Simulation summary

transition-state theory on r2SCAN+rVV10 gives the reaction [C6H5N]H* + SiH(NMe2)3 → [C6H5N]SiH(NMe2)2* + HNMe2 (SiH(NMe2)3 = tris(dimethylamino)silane) at a full inhibitor layer of aniline (bound by aniline → C6H6N* + ½ H2; 1.9 per nm²) on bare Ru(0001) (1.57 nm² cell, gas at 10 Pa) (remark: not checked against measurements; other bonds change too; with estimated vibrations) a log10 of the net rate per site in s⁻¹, ignoring competing reactions (150 °C) of -5.0, a log10 of the net rate per site in s⁻¹, ignoring competing reactions (250 °C) of -4.8 and a log10 of the net rate per site in s⁻¹, ignoring competing reactions (350 °C) of -4.7.
transition-state theory on rev-vdW-DF2//r2SCAN+rVV10 gives the reaction [C6H6N]* + WF6 → F* + [C6H6N]WF5 at a full inhibitor layer of aniline (bound by aniline → C6H6N* + ½ H2; 4.5 per nm²) on clean TiN(100) (1.78 nm² cell, gas at 10 Pa) (remark: not checked against measurements; from a constrained structure, not a true saddle; in the adsorbed product the ligand only bridges to the surface; other bonds change too; the top may be a constrained point on the way into the layer; with estimated vibrations) a log10 of the net rate per site in s⁻¹, ignoring competing reactions (250 °C) of -15.3, a log10 of the net rate per site in s⁻¹, ignoring competing reactions (400 °C) of -11.8 and a log10 of the net rate per site in s⁻¹, ignoring competing reactions (550 °C) of -9.5.
transition-state theory on ωB97M-V//r2SCAN+rVV10 gives the reaction O-H* + Hf(NMe2)4 → O-Hf(NMe2)3* + HNMe2 (Hf(NMe2)4 = tetrakis(dimethylamido)hafnium) at a full inhibitor layer of butyltrihydroxysilane (bound by Si(nBu)(OH)3 + H* → SiC4H11O2* + H2O; 2.8 per nm²) on OH-terminated amorphous SiO$_{2}$ (4.1 OH nm⁻²) (1.45 nm² cell, gas at 10 Pa) (remark: not checked against measurements; an unconfirmed saddle; one patch of a glass that a learned potential made; the separated products may be too high; the slab has a lower form; with estimated vibrations) a log10 of the net rate per site in s⁻¹, ignoring competing reactions (150 °C) of -0.6, a log10 of the net rate per site in s⁻¹, ignoring competing reactions (250 °C) of -1.5 and a log10 of the net rate per site in s⁻¹, ignoring competing reactions (350 °C) of -2.1.
transition-state theory on optB88-vdW//r2SCAN+rVV10 predicts that the reaction Mo(C6H6)2 → Mo(C6H6)* + C6H6 on amorphous Si$_{3}$N$_{4}$ with 4.3×10¹⁴ cm⁻² NH$_{2}$ and 4.3×10¹⁴ cm⁻² NH (1.16 nm² cell, gas at 10 Pa) (remark: r2SCAN+rVV10 missed its lab check on sticking probabilities; a lower path may exist; a structure isn't fully relaxed; its edge-sharing tetrahedra may be unusually reactive; one patch of a glass that a learned potential made; the saddle may be that of another motion; the slab has a lower form) has a log10 of the net rate per site in s⁻¹, ignoring competing reactions (150 °C) of -13.3, a log10 of the net rate per site in s⁻¹, ignoring competing reactions (250 °C) of -10.9, a log10 of the net rate per site in s⁻¹, ignoring competing reactions (350 °C) of -9.1 and a log10 of the net rate per site in s⁻¹, ignoring competing reactions (450 °C) of -7.9.
transition-state theory on HSE06-D3(BJ)//r2SCAN+rVV10 predicts that the reaction O-H* + MoO2Cl2 → O-MoO2Cl* + HCl at a full inhibitor layer of methanethiol (bound by MeSH + OH* → CH3S* + H2O; 4.5 per nm²), less one molecule per cell, on OH-terminated amorphous Al$_{2}$O$_{3}$ (7.2 OH nm⁻²) (1.11 nm² cell, gas at 10 Pa) (remark: not checked against measurements; an unconfirmed saddle; one patch of a glass that a learned potential made; the separated products may be too high; the slab has a lower form; with estimated vibrations) has a log10 of the net rate per site in s⁻¹, ignoring competing reactions (250 °C) of -2.1, a log10 of the net rate per site in s⁻¹, ignoring competing reactions (400 °C) of -1.4 and a log10 of the net rate per site in s⁻¹, ignoring competing reactions (550 °C) of -1.4.
transition-state theory on optB88-vdW//r2SCAN+rVV10 predicts that the reaction [C4H9S]* + MoO2Cl2 → Cl* + [C4H9S]MoO2Cl at a full inhibitor layer of butanethiol (bound by BuSH + OH* → C4H9S* + H2O; 4.1 per nm²) on amorphous WO3 with 4.1 OH per nm² (a model of tungsten's native oxide) (1.46 nm² cell, gas at 10 Pa) (remark: not checked against measurements; from a constrained structure, not a true saddle; one patch of a glass that a learned potential made; the separated products may be too high; with estimated vibrations) has a log10 of the net rate per site in s⁻¹, ignoring competing reactions (250 °C) of -8.0, a log10 of the net rate per site in s⁻¹, ignoring competing reactions (400 °C) of -6.4 and a log10 of the net rate per site in s⁻¹, ignoring competing reactions (550 °C) of -5.3.
transition-state theory on HSE06-D3(BJ)//r2SCAN+rVV10 gives the reaction Hf(NMe2)4 → HfC8H24N4(H)* (in which the surface's O-H bond parts, with what it took from the surface in brackets; Hf(NMe2)4 = tetrakis(dimethylamido)hafnium) at a full inhibitor layer of 3-hexyne (bound by hexyne + H* → C6H11*; 2.5 per nm²), less one molecule per cell, on amorphous HfO2 with 6.7 OH per nm² (1.19 nm² cell, gas at 10 Pa) (remark: not checked against measurements; an unconfirmed saddle; one patch of a glass that a learned potential made; the product can fall back, so it assumes a further step that takes 1 s; with estimated vibrations) a log10 of the net rate per site in s⁻¹, ignoring competing reactions (150 °C) of -2.7, a log10 of the net rate per site in s⁻¹, ignoring competing reactions (250 °C) of -6.1 and a log10 of the net rate per site in s⁻¹, ignoring competing reactions (350 °C) of -8.5.
transition-state theory on r2SCAN+rVV10 predicts that the reaction Mo(PhEt)2 → C16H19Mo* + H* (by C-H scission; Mo(PhEt)2 = bis(ethylbenzene)molybdenum) at a full inhibitor layer of pyridine (bound by pyridine → C5H4N* + ½ H2; 4.7 per nm²) on W (110), bare (1.48 nm² cell, gas at 10 Pa) (remark: not checked against measurements; a structure isn't fully relaxed; assumes that the H is carried off; the inhibitors move aside, over an unknown barrier; with estimated vibrations) has a log10 of the net rate per site in s⁻¹, ignoring competing reactions (150 °C) of -14.8, a log10 of the net rate per site in s⁻¹, ignoring competing reactions (250 °C) of -12.5 and a log10 of the net rate per site in s⁻¹, ignoring competing reactions (350 °C) of -11.0.
transition-state theory on rev-vdW-DF2//r2SCAN+rVV10 predicts that the reaction N-H* + Ru(acac)3 → N-Ru(acac)2* + Hacac (Ru(acac)3 = tris(acetylacetonato)ruthenium) on NH$_{2}$/NH$_{3}$-terminated AlN(0001), with NH$_{2}$ on 3/4 and NH$_{3}$ on 1/4 of the topmost Al atoms (1.00 nm² cell, gas at 10 Pa) (remark: this method missed its lab check on sticking probabilities; a higher saddle may lie on the way; crowded by its periodic images; the polar slab has an unscreened field) has a log10 of the net rate per site in s⁻¹, ignoring competing reactions (150 °C) of -11.4, a log10 of the net rate per site in s⁻¹, ignoring competing reactions (250 °C) of -10.1, a log10 of the net rate per site in s⁻¹, ignoring competing reactions (350 °C) of -9.3 and a log10 of the net rate per site in s⁻¹, ignoring competing reactions (450 °C) of -8.6.
transition-state theory on r2SCAN+rVV10 predicts that the reaction Ru(tmm)(CO)3 → C7H5O3Ru* + H* (by C-H scission; Ru(tmm)(CO)3 = tricarbonyl(trimethylenemethane)ruthenium) at a full inhibitor layer of acetic acid (bound by AcOH → C2H3O* + O* + ½ H2; 3.9 per nm²) on Mo (110), bare (1.54 nm² cell, gas at 10 Pa) (remark: not checked against measurements; an unconfirmed saddle; assumes that the H is carried off; the inhibitors move aside, over an unknown barrier; with estimated vibrations) has a log10 of the net rate per site in s⁻¹, ignoring competing reactions (150 °C) of -0.9, a log10 of the net rate per site in s⁻¹, ignoring competing reactions (250 °C) of -1.3 and a log10 of the net rate per site in s⁻¹, ignoring competing reactions (350 °C) of -1.6.
transition-state theory on r2SCAN+rVV10 gives the reaction Si-H* + HfI4 → Si-HfI3* + HI on Si(100)-(2×1):H with one H per dimer atom (1.18 nm² cell, gas at 10 Pa) (remark: this method missed its lab check on sticking probabilities; with estimated vibrations) a log10 of the net rate per site in s⁻¹, ignoring competing reactions (150 °C) of -17.3, a log10 of the net rate per site in s⁻¹, ignoring competing reactions (250 °C) of -14.3, a log10 of the net rate per site in s⁻¹, ignoring competing reactions (350 °C) of -12.3 and a log10 of the net rate per site in s⁻¹, ignoring competing reactions (450 °C) of -10.7.
transition-state theory on optB88-vdW//r2SCAN+rVV10 predicts that the reaction O-H* + Zr(NMe2)4 → O-Zr(NMe2)3* + HNMe2 (Zr(NMe2)4 = tetrakis(dimethylamido)zirconium) at a full inhibitor layer of (dimethylamino)trimethylsilane (bound by SiMe3(NMe2) + H* → SiC3H9* + C2H7N; 3.0 per nm²), less one molecule per cell, on m-ZrO$_{2}$(-111) hydroxylated with 4.5 bridging OH nm⁻² (1.33 nm² cell, gas at 10 Pa) (remark: not checked against measurements; a higher saddle may lie on the way; an unconfirmed saddle; with estimated vibrations) has a log10 of the net rate per site in s⁻¹, ignoring competing reactions (150 °C) of 1.3, a log10 of the net rate per site in s⁻¹, ignoring competing reactions (250 °C) of -0.2 and a log10 of the net rate per site in s⁻¹, ignoring competing reactions (350 °C) of -1.1.
transition-state theory on optB88-vdW//r2SCAN+rVV10 predicts that the reaction [C4H10O3P]* + HfCl4 → Cl* + [C4H10O3P]HfCl3* at a full inhibitor layer of butylphosphonic acid (bound by BuPO3H2 → PC4H10O3* + ½ H2; 5.4 per nm²) on Cu (111), bare (1.48 nm² cell, gas at 10 Pa) (remark: not checked against measurements; a higher saddle may lie on the way; an inhibitor lifts off the surface, over an unknown barrier; from a constrained structure, not a true saddle; includes a rearrangement of the surface; the product can fall back, so it assumes a further step that takes 1 s; the top may be a constrained point on the way into the layer; with estimated vibrations) has a log10 of the net rate per site in s⁻¹, ignoring competing reactions (150 °C) of -13.2, a log10 of the net rate per site in s⁻¹, ignoring competing reactions (250 °C) of -13.1 and a log10 of the net rate per site in s⁻¹, ignoring competing reactions (350 °C) of -13.1.
transition-state theory on ωB97M-V//r2SCAN+rVV10 gives the reaction BCl3 → BCl2* + Cl* (with further changes of bonds, opening one of the surface's Si-Ge bonds) on Cl-terminated Si$_{0.5}$Ge$_{0.5}$(100)-(2×1) (one Cl per dimer atom) (1.22 nm² cell, gas at 10 Pa) (remark: r2SCAN+rVV10 missed its lab check on sticking probabilities; one random arrangement of the alloy; other bonds change too; the product can fall back, so it assumes a further step that takes 1 s) a log10 of the net rate per site in s⁻¹, ignoring competing reactions (150 °C) of -23.0, a log10 of the net rate per site in s⁻¹, ignoring competing reactions (250 °C) of -21.1, a log10 of the net rate per site in s⁻¹, ignoring competing reactions (350 °C) of -19.8 and a log10 of the net rate per site in s⁻¹, ignoring competing reactions (450 °C) of -18.9.